Formula  Symmetry  Case  Method  Remark  Result
saddle point for B migration into the Mo(110) surface  -  θ_B = 1.8 atoms/nm², between the lowest energy minima in the depth ranges 0–2.15 Å and 2.15–4.3 Å  rev-vdW-DF2  -  height of B above the clean surface's top atoms -2.70 Å; distance from B to the nearest Mo 2.11 Å; Bader charge of B -0.73 e
amorphous In-Zn oxide (In:Zn = 2:1)  -  In atom (bonded to 5 O; 3.60 Å from the defect) at an O vacancy (charge 0; the missing O was bonded to 3 In; nearest metals In at 1.6 Å, In at 2.0 Å, In at 2.3 Å, In at 3.6 Å and In at 3.6 Å)  r2SCAN  such values missed their lab check, which had only other elements; a learned potential made the glass; it may ionize in a larger cell; the sign means little, as η is near 1  quadrupole coupling C_Q of ¹¹⁵In 178 MHz; field-gradient asymmetry η 0.95
gas-phase reaction RhCl(PF3)2 + H2 → RhH(PF3)2 + HCl  -  -  transition-state theory on CCSD(T)//ωB97M-V  not checked against measurements; the saddle lies below the separated products; oxidative addition wasn't searched  log10 of the rate per molecule in s⁻¹ under 100 Pa of the co-reactant (200 °C) -1.3; log10 of the rate per molecule in s⁻¹ under 100 Pa of the co-reactant (300 °C) 0.4; log10 of the rate per molecule in s⁻¹ under 100 Pa of the co-reactant (400 °C) 1.6
clean (111) surface of iridium  -  O atom (bonded to 3 Ir of the surface) of reacted O3 (split into O2 (on Ir) and O (on Ir)), surface coverage 0.98 nm⁻²  r2SCAN ΔSCF on r2SCAN+rVV10 geometries  not checked against measurements; other products may be lower  core-level O 1s binding-energy shift (relative to O bonded to O in gaseous O3, after adding the adsorbate-free surface's work function) -6.05 eV; initial-state part of the O 1s shift (relative to O bonded to O in gaseous O3, after adding the adsorbate-free surface's work function) -0.74 eV; final-state (screening) part of the O 1s shift (relative to O bonded to O in gaseous O3, after adding the adsorbate-free surface's work function) -5.31 eV
amorphous SiO2 with one OH group to six Si (modelled as Si36O75H6)  -  reaction Si-O + H2O → Si-OH + H-O of one molecule with one Si-O bond, at one 1.63 Å bond picked for a low transition state, with the attacked Si bonded to 4 O, and the leaving O to 2 Si at an angle of 138° to the bond  PBE0-D3(BJ) on r2SCAN+rVV10 geometries  the glass is a bond-switching model  calculated gap of the cell at Γ (before the molecule comes) 8.26 eV; calculated gap of the cell at Γ (with the molecule beside it, before it reacts) 7.65 eV; calculated gap of the cell at Γ (at the transition state) 8.01 eV; calculated gap of the cell at Γ (in the product) 8.18 eV
the reaction CCHCHCHCHC* + O* → CCHCHCCHC* + OH* on Rh(111)  -  -  harmonic transition-state theory on RPBE//rev-vdW-DF2  -  log10 of the forward rate constant in s⁻¹ (200 °C, per site at unit coverages) 1.2; log10 of the forward rate constant in s⁻¹ (300 °C, per site at unit coverages) 3.4; log10 of the forward rate constant in s⁻¹ (400 °C, per site at unit coverages) 5.0; log10 of the backward rate constant in s⁻¹ (300 °C, per site at unit coverages) 7.5
substitutional Al at a site 4.4 Å below the W(110) surface  -  -  RPBE on rescaled rev-vdW-DF2 geometries  the same calculation in rev-vdW-DF2 missed its lab check on pure metals  substitution energy (Al taken from solid Al, W returned to solid W) 0.07 eV
bare copper(111)  -  MoCl5 adsorbed on a full inhibitor layer of butanethiol (bound by BuSH → C4H9S* + ½ H2; 6.1 per nm²), less one molecule per cell,, at a gas pressure of 10 Pa, in a 1.48 nm² simulation cell  transition-state theory on r2SCAN+rVV10  not checked against measurements; each molecule is taken to wait as the bound ion; it binds more strongly between the inhibitors; the adsorbed precursor is ionized, so this holds only at about one per cell; with estimated vibrations  log10 of the equilibrium fractional coverage by the intact molecule, ignoring reactions (400 °C) -0.8
wurtzite GaN  P63mc  Sc on Ga's site next to a vacancy of Ga, net spin 3 μB at charge 0 and 2 μB at charge -1  HSE06  the spin is unsure; such energies were too low in their lab check  vertical emission energy if radiative (electron capture at charge 0) 1.35 eV; vertical photoionization energy (electron release from charge -1) 2.40 eV; vertical emission energy if radiative (hole capture at charge -1) 0.81 eV; vertical photoionization energy (hole release from charge 0) 1.86 eV
Si(SiH$_{3}$)(OH)$_{2}$-H + H$_{2}$O$_{2}$ reaction (aqueous Si-H oxidation, cluster model of Si)  -  reactants plus 3 explicit H2O, etchant conc. 1 M, multistep oxidative route  ωB97M-V/C-PCM//B3LYP-D4  this method missed its lab check  Gibbs energy of the reactant complex relative to the separated reactants (25 °C) 19.5 kJ/mol; Gibbs energy of the intermediate relative to the separated reactants (adduct, 25 °C) 80.4 kJ/mol; Gibbs energy of the second transition state relative to the separated reactants (H-O forms, Si-H breaks, O-O breaks and H transfer, 25 °C) 124.3 kJ/mol; Gibbs energy of the product complex relative to the separated reactants (25 °C) -436.7 kJ/mol
NiSi  Pnma  Si vacancy  r2SCAN + transition-state theory with r2SCAN vibrations  this method missed its lab check on diffusion in compounds  log10 of the defect's own diffusion coefficient in cm²/s at 300 °C (along c) -14.3
amorphous oxide with a metal composition of In:Ga:Zn = 3:1:2  -  In atom (with a share of the trapped electrons; neighbours O at 2.10, 2.12, 2.29 and 2.55 Å; nearest metal In at 2.84 Å; 2.72 Å from the defect) at interstitial H (charge -1; as a hydroxyl; nearest metals Ga at 2.4 Å, In at 2.6 Å, Zn at 2.7 Å, In at 2.7 Å and In at 2.9 Å)  r2SCAN  such values missed their lab check, which had only other elements; a learned potential made the glass; metals trap two of the electrons, and in HSE06 such forms are almost never as stable as charge +1; includes a lasting rearrangement of the glass  quadrupole coupling C_Q of ¹¹⁵In 316 MHz; field-gradient asymmetry η 0.63